Simulation summary

Compound, Space group, expt., Method, Result
Cu2ZnSnS4 (copper zinc tin sulfide), No. 7, "Cu2ZnSnS4 (tetragonal, I-4): density 4.49 g/cm³", DFT (r2SCAN), mass density 4.60 g/cm³; decomposition energy ΔE_d (compound minus competing phases) 9 meV atom⁻¹; energy of cohesion 3.61 eV atom⁻¹
NiCrO4·H2O, No. 15, -, r²SCAN+U, mass density 3.38 g/cm³; decomposition energy ΔE_d (compound minus competing phases) -2 meV atom⁻¹
Cs4BaF6 (cesium barium fluoride), No. 167, -, DFT (r2SCAN), mass density 4.56 g/cm³; decomposition energy ΔE_d (compound minus competing phases) 54 meV atom⁻¹; energy of cohesion 4.08 eV atom⁻¹
CdAl12O19 (cadmium aluminum oxide), No. 194, -, r²SCAN+rVV10, mass density 4.24 g/cm³; decomposition energy ΔE_d (compound minus competing phases) 33 meV atom⁻¹; energy of cohesion 6.34 eV atom⁻¹